First-principles data

When Hf0.5Zr0.5O2 in the antipolar Pbca structure, dual-substituted on the cation sublattice with 3.12% Zn and 3.12% W (stress-free, one quasi-random Hf15Zr15ZnWO64 cell) is calculated with r2SCAN (remark: not checked against measurements), the shortest axis of the pseudocubic unit cell is 5.019 Å, the second-longest pseudocubic lattice parameter is 5.076 Å and the long-axis lattice parameter of the pseudocubic cell is 5.237 Å.